Simulation summary

In the lab, unstrained WS2 (P63/mmc) shows a band gap of 1.3 eV (approximate). r2SCAN+D3(BJ) predicts that tungstenite (tungsten(IV) sulfide) (P63/mmc, No. 194) (+2% uniaxial strain along [1-100], other dimensions held) has a calculated band gap of 1.07 eV.
hybrid DFT (HSE06) predicts that scandium zinc aluminum oxide (ScZnAlO4) (R3m, No. 160) (-1.2% uniaxial strain along [0001]) has a calculated band gap of 5.13 eV.
HSE06+D3 predicts that Al2SeSBr2 (P-1, No. 2) has a calculated band gap of 4.31 eV.
hybrid DFT (HSE06) predicts that sodium zinc chloride (NaZnCl3) (R-3, No. 148) (on the lattice of NaMnCl3) has a calculated band gap of 5.35 eV.
BEEF-vdW predicts that LaNi3Zn2 intermetallic (P6/mmm, No. 191) has a calculated band gap of 0.00 eV.
DFT (r2SCAN) predicts that TiIrZnAl intermetallic (F-43m, No. 216) (-3% uniaxial strain along [111]) has a calculated band gap of 0.38 eV.
DFT (r2SCAN) gives Ca3MgAsSe2Cl (Immm) a calculated band gap of 1.96 eV.
hybrid DFT (HSE06) gives gallium(II) oxide (GaO) (Imm2, No. 44) a calculated band gap of 2.81 eV.
rVV10 gives ordered HgSe0.5S0.5 (P1, No. 1) a calculated band gap of 0.85 eV.
DD-r2SCANH gives K2Ca2PAs (P4mm) a calculated band gap of 2.91 eV.
HISS+SOC gives Ba4P2S (Cmce, No. 64) a calculated band gap of 1.49 eV.
As measured, unstrained HgSe (F-43m) has a band gap of 0.0 eV (zero-gap material). hybrid DFT (HSE06) predicts that HgSe (P3221) (-2.25% uniaxial strain along [1-100], other dimensions held) has a calculated band gap of 1.99 eV.